ScGaAl<sub>2</sub>N<sub>4</sub> [P2/m]
functional: DFT-PBEsol
remark: doubtful: it includes the strain energy of another functional's geometry
enthalpy of mixing ΔH<sub>mix</sub> from the R-3m end members ScAlN<sub>2</sub> and GaAlN<sub>2</sub>: 10.08 meV/atom